Computed values

We ran r²SCANh on Mg23ON15H in P1 and found that its magnetic moment is 0.00 μB/atom.
We ran DFT-r2SCAN on Al8InNa6Rb17F48 in Immm and found that its magnetic moment is 0.00 μB/atom.
When B3ON2F in P2_1/c is calculated with r²SCAN+rVV10, the magnetic moment is 0.00 μB/atom.
We ran r²SCAN+rVV10 on BiCa4Sr12As3Te10 in R-3m and found that its magnetic moment is 0.00 μB/atom.
When Cu6IrO8 in Immm is calculated with DFT-r2SCAN, the magnetic moment is 0.07 μB/atom.
When MoWTeSe3 in P3m1 is calculated with DFT-HSE06, the magnetic moment is 0.00 μB/atom.
When Zr10Cs2Se15 in P321 is calculated with DFT-r2SCAN, the magnetic moment is 0.00 μB/atom.
When La2NiO4 in P42/ncm is calculated with DFT-r2SCAN, the magnetic moment is 0.00 μB/atom.
We ran DFT-r2SCAN on Al2Pt2Y3Dy5 in F-43m (remark: 4f moments left out) and found that its magnetic moment is 0.00 μB/atom.
We ran DFT-r2SCAN on Ga3Ni3Ge2 in R-3m and found that its magnetic moment is 0.00 μB/atom.
When Ti9O2N8 in R-3m is calculated with DFT-r2SCAN, the magnetic moment is 0.00 μB/atom.
We ran DFT-r2SCAN on Zr2SiPSe2 in P-4m2 and found that its magnetic moment is 0.00 μB/atom.
We ran r²SCAN+U on VLi2NaO4 in I-42m and found that its magnetic moment is 0.00 μB/atom.
When W2AlO6 in P4_2/mnm is calculated with DFT-r2SCAN, the magnetic moment is 0.00 μB/atom.
When magnesium metagermanate ilmenite is calculated with HSE06+D3, the magnetic moment is 0.00 μB/atom.
We ran DFT-r2SCAN on MoZr7B16 in P6/mmm and found that its magnetic moment is 0.00 μB/atom.
We ran r²SCAN+U on ScNiMg5LiO8 in P4/mmm and found that its magnetic moment is 0.00 μB/atom.
We ran DFT-r2SCAN on Pt2Mg2Sr in I4/mmm and found that its magnetic moment is 0.00 μB/atom.
When LiGdMg2B8F32 in C2/m is calculated with r²SCAN+rVV10 (remark: the magnetic order is undecided), the magnetic moment is 0.16 μB/atom.
We ran DFT-PBEsol on CsLi2TlSiO4 in Ima2 and found that its magnetic moment is 0.00 μB/atom.
When HfScN2 in I4_1/amd is calculated with DFT-r2SCAN, the magnetic moment is 0.00 μB/atom.
When V2TeO7 in P2_12_12 is calculated with DFT-r2SCAN, the magnetic moment is 0.00 μB/atom.
When Ti3Ca4O10 in Pmc2_1 is calculated with DFT-HSE06, the magnetic moment is 0.00 μB/atom.
When Sc3SiSb in P4/nmm is calculated with DFT-r2SCAN, the magnetic moment is 0.00 μB/atom.